DFT results

According to r²SCAN, Sr3Ir2O7 [Ccce] (-2% uniaxial strain along [100]) has a d_max from O to its first coordination shell of 2.044 Å and a mean transverse strain ε_trans of 0.744 %.

According to GGA-PBEsol, ZnNi2O4 [#74] has a d_max from O to its first coordination shell of 2.023 Å.

At the GGA-PBE level, ordered Hf0.5Ti0.5O2 [#11] (at p = 6 GPa) shows a d_max from O to its first coordination shell of 2.274 Å and a change in cell volume of -3.749 %.

At the GGA-PBEsol level, ordered Al0.5Ga1.5O3 [#8] ((010) plane strained biaxially by -1%) shows a d_max from O to its first coordination shell of 2.063 Å and an ε_zz (z normal to the (010) plane) of 0.585 %.

According to GGA-PBEsol, InGaO3 [#8] (+0.75% uniaxial strain parallel to [010]) has a d_max from O to its first coordination shell of 2.196 Å and a mean transverse strain ε_trans of -0.218 %.

According to GGA-PBEsol, ordered K0.5Na0.5BiHf2O6 [#25] has a d_max from O to its first coordination shell of 2.184 Å.

At the GGA-PBE level, NaCaAsO4 [#62] shows a d_max from O to its first coordination shell of 1.729 Å.

According to GGA-PBEsol, ZrO2 [Pca21] (+2.4% uniaxial strain along [001]) has a d_max from O to its first coordination shell of 2.261 Å and a mean transverse strain ε_trans of -0.555 %.

According to GGA-PBEsol, ZnSnO3 [#12] (+2% uniaxial strain parallel to [010]) has a d_max from O to its first coordination shell of 2.221 Å and a mean transverse strain ε_trans of -0.642 %.

At the PBE+D3(BJ) level, Mn5SbO12 [#12] ((001) plane strained biaxially by +2.4%) shows a d_max from O to its first coordination shell of 2.055 Å and an ε_zz (z normal to the (001) plane) of -2.169 %.

At the GGA-PBE level, ordered Mg0.5Cd0.5SnO3 [#8] (-2% uniaxial strain parallel to [100]) shows a d_max from O to its first coordination shell of 2.246 Å and a mean transverse strain ε_trans of 0.639 %.

According to GGA-PBE, CuInO2 [P4mm] (at 4 GPa) (remark: doubtful) has a d_max from O to its first coordination shell of 2.330 Å.